DFT results

compound & system & theory & migration barrier for interstitial H along the easiest path [eV] \\
\hline
spinel Li₂MoO₄ & ion: H, by: interstitial, directions: 1 & r2SCAN (on a learned potential's structures, which DFT didn't relax again where its forces were small, with any size correction from that potential's own relaxations) & 0.13 \\
MgO & ion: H, by: interstitial, directions: 1 & r2SCAN (on a learned potential's structures, which DFT didn't relax again where its forces were small, with any size correction from that potential's own relaxations) & 0.31 \\